Calculated properties

Q: What does r2SCAN meta-GGA give for the recoil ejection of C from the surface of bare 4H-SiC(11-20) (C sitting 1.56 Å below the top atom, 4-fold coordinated to substrate Si, kicked straight out along the normal, lateral cell area 1.07 nm², 0 K) (remark: Bader's method divides the host's own bonds unreliably)?
A: The initial Bader charge of the C recoil atom is -2.71 e and the mean partial charge from Bader analysis on the silicon attached to it before momentum transfer is 2.68 e.